- 4H-SiC, complex of a vacant Si site and a Ti-for-Si substitution (Va$_\text{Si}$–Ti$_\text{Si}$), 4H polytype, charge -2, spin 1, on the hexagonal site of Si and the quasi-cubic site of Si, about Cs symmetry, nucleus: C with 3 Si at 1.83 Å, with the most spin, mean of 2 alike: HSE06 isotropic ¹³C hyperfine coupling constant 62.9 MHz, dipolar ¹³C hyperfine coupling constant T (A∥ = a$_{iso}$ + 2T) 23.4 MHz, net spin within the atom's Voronoi cell 0.537 electrons, s-orbital spin population in the atom's PAW sphere 0.026 electrons, site-projected net spin of p character (PAW sphere) 0.270 electrons